{"formula": "orthorhombic In₂Al₂P₃As", "sg": "Fmm2", "xc": "PBEsol", "average ε∞": 10.02, "direction-averaged n(0)": 3.165}
{"formula": "rhombohedral SrCa₃N₂F₂", "sg": "R3̄m", "xc": "PBEsol", "average ε∞": 4.522, "direction-averaged n(0)": 2.127, "birefringence (ne − no)": -0.001}
{"formula": "tetragonal LiZn₂InO₄", "sg": "I4̄2m", "xc": "PBEsol", "remark": "doubtful", "average ε∞": 4.751, "directionally averaged lattice thermal conductivity κL at room temperature [W/m·K]": 14.26, "phonon thermal conductivity κph in the plane normal to c at room temperature [W/m·K]": 14.06, "lattice contribution to the c-axis thermal conductivity at room temperature [W/m·K]": 14.67, "average κL at room temperature (isotopically pure) [W/m·K]": 14.63, "direction-averaged n(0)": 2.180}
{"formula": "rhombohedral Sc₂InBN₄", "sg": "R3m", "xc": "PBEsol", "remark": "doubtful", "average ε∞": 11.45, "direction-averaged n(0)": 3.384}
{"formula": "tetragonal LuMgNO", "sg": "P4/mmm", "case": "+1% biaxial strain in the (110) plane", "xc": "r2SCAN", "remark": "doubtful", "average ε∞": 5.834, "direction-averaged n(0)": 2.415}
{"formula": "rhombohedral LaYO₃", "sg": "R3̄", "xc": "PBEsol", "average ε∞": 4.446, "direction-averaged n(0)": 2.109, "birefringence (ne − no)": -0.044}
{"formula": "rhombohedral CsKBrI", "sg": "R3m", "xc": "r2SCAN", "average ε∞": 2.597, "direction-averaged n(0)": 1.611, "birefringence (ne − no)": 0.006}
{"formula": "tetragonal Ga₄CO₄", "sg": "I4̄", "case": "+1.5% uniaxial strain along [110], other dimensions held", "xc": "r²SCAN+D3(BJ)", "average ε∞": 4.104, "direction-averaged n(0)": 2.026}
{"formula": "tetragonal NaGaGeSe₄", "sg": "I4̄", "xc": "r2SCAN", "average ε∞": 5.352, "direction-averaged n(0)": 2.313, "birefringence (ne − no)": -0.017}
{"formula": "rhombohedral K₃RbBeAs₂", "sg": "R3m", "xc": "PBEsol", "remark": "doubtful", "average ε∞": 4.746, "direction-averaged n(0)": 2.179}
{"formula": "KScSeTe", "sg": "R3m", "xc": "r2SCAN", "average ε∞": 6.626, "direction-averaged n(0)": 2.574}
{"formula": "triclinic Zn₄Al₃GaP₄O₄", "sg": "P1", "xc": "PBEsol", "remark": "doubtful", "average ε∞": 7.769, "direction-averaged n(0)": 2.787}
{"formula": "tetragonal In₂Te₅", "sg": "I4/m", "case": "-3% biaxial strain in the (001) plane", "xc": "HLE16", "average ε∞": 10.94, "direction-averaged n(0)": 3.307}
{"formula": "MgAg2GeS4", "sg": "I-4", "xc": "SG4", "remark": "doubtful", "average ε∞": 6.537, "direction-averaged n(0)": 2.557}
{"formula": "triclinic SiO₂", "sg": "P1", "xc": "r2SCAN", "average ε∞": 1.976, "direction-averaged n(0)": 1.406, "observed": "SiO2 (amorphous): electronic permittivity = 2.25; SiO2 (amorphous, fused quartz): refractive index = 1.46 (visible)"}
{"formula": "monoclinic CaGa₂SiPN₃", "sg": "Cm", "xc": "r2SCAN", "average ε∞": 6.670, "direction-averaged n(0)": 2.583}
{"formula": "monoclinic Na₂CdSSe", "sg": "Cm", "xc": "PBEsol", "remark": "doubtful", "average ε∞": 5.806, "direction-averaged n(0)": 2.410}
{"formula": "orthorhombic Ag₃NbS₂Se₂", "sg": "Cmm2", "xc": "r2SCAN", "average ε∞": 5.001, "direction-averaged n(0)": 2.236}
{"formula": "tetragonal Ba₃AlO₄F", "sg": "I4/mcm", "xc": "AK13", "average ε∞": 3.360, "direction-averaged n(0)": 1.833, "birefringence (ne − no)": -0.018}
{"formula": "Na2SeS", "sg": "P63mc", "xc": "LDA", "remark": "doubtful", "average ε∞": 5.765, "direction-averaged n(0)": 2.401}
{"formula": "rhombohedral CdZn₃S₂Se₂", "sg": "R3m", "xc": "r2SCAN", "remark": "doubtful", "average ε∞": 5.987, "direction-averaged n(0)": 2.447}
{"formula": "Zn2PN3", "sg": "Cmc21", "case": "+2% uniaxial strain along [100], other dimensions held", "xc": "r²SCAN+D3(BJ)", "average ε∞": 5.052, "direction-averaged n(0)": 2.248}
{"formula": "rh-In₂O₃", "xc": "HLE16", "average ε∞": 3.937, "direction-averaged n(0)": 1.984, "observed": "In2O3 (Ia-3): electronic permittivity = 4.5, refractive index = 2.043 (single crystal, at 800 nm)"}
{"formula": "triclinic InGaAlBAsN₃", "sg": "P1", "xc": "r2SCAN", "remark": "doubtful", "average ε∞": 8.541, "direction-averaged n(0)": 2.922}